r2SCAN+D3(BJ) gives SnSiSSe3 (space group P3m1) a mh* (harmonic average over directions) of 0.525 m_0.